rhombohedral antimony tritelluride in R-3m, #166, interstitial titanium atom (Ti_i) by HSE06 -> transition level above valence band (+3/+2) 0.25 eV, transition level below conduction band (+3/+2) 0.20 eV
monoclinic hafnium zirconate in Pc, #7, aluminum–aluminum complex (AlZr–AlZr), ordered alloy by PBE0 -> binding energy (positive if they attract) (Al_Zr(-1) + Al_Zr(-1) → Al_Zr–Al_Zr(-2)) 0.15 eV
monoclinic zinc molybdenum oxide in P2/c, #13, neutral vacancy on the oxygen sublattice (VO), 4g site at (0.28, 0.39, 0.06), under O-rich conditions by r²SCAN -> unrelaxed formation energy 4.75 eV
monoclinic Pb2NbO2(SeO3)2Cl in P21, #4, nitrogen-on-oxygen substitution (NO), Wyck. 2a, frac. coords. 0.44 0.22 0.37, most defect-favoring growth limit by r²SCAN with HSE06 band edges (remark: further charges may be stable) -> formation energy with Fermi level in mid gap 3.82 eV
monoclinic Cu2Ga2Se3S in C2, #5, magnesium-on-gallium substitution (MgGa), at the defect's most favorable μ limit by r²SCAN with HSE06 band edges -> formation energy with Fermi level in mid gap 0.19 eV
V0.762Ti0.238Te2 in C2/m, random alloy by r²SCAN+rVV10 -> mean sizes of spin moments in atomic spheres (Ti) 0.10 μB, mean sizes of spin moments in atomic spheres (V) 1.63 μB, mean sizes of spin moments in atomic spheres (Te) 0.11 μB
tetragonal potassium monouranate in I4/mmm, #139, tantalum-on-uranium substitution (TaU) by r²SCAN with HSE06 band edges -> emission width at 300 K (electron capture at charge 0) 0.61 eV
cubic Sr21In8Pb7(111) surface in Fm-3m, #225, 3 Sr termination above 3 Sr and 3 Pb by r²SCAN -> work function 2.66 eV
alpha-MnC2O4·2H2O(100) surface, H termination above O by r²SCAN+U+rVV10 -> surface energy 0.31 J/m²
cubic Ga7AlSb8 in F-43m, #216, oxygen-on-antimony substitution (OSb), at (0.37, 0.37, 0.37) on a 16e lattice site by r²SCAN+rVV10 with HSE06 band edges (remark: further charges may be stable) -> emission width at 300 K (electron capture at charge +1) 0.25 eV
monoclinic Mg4ZnO5 in C2/m, #12, lithium-on-magnesium substitution (LiMg), crystallographic site 4i, (x, y, z) = (0.2, 0, 0.8) by r²SCAN with HSE06 band edges (remark: further charges may be stable) -> zero phonon line (electron capture at charge 0) 4.30 eV, relaxation energy (electron capture at charge 0) 0.92 eV, mean phonon energy (electron capture at charge 0) 71 meV, lower bound on the Huang Rhys factor (electron capture at charge 0) 13.0, classical barrier to nonradiative capture (electron capture at charge 0) 3.10 eV, emission peak if radiative (electron capture at charge 0) 3.38 eV
triclinic Np3O8F2 in P-1, #2 by r²SCAN+rVV10 -> net spin moment (with spin-orbit coupling) 0.95 μB per formula unit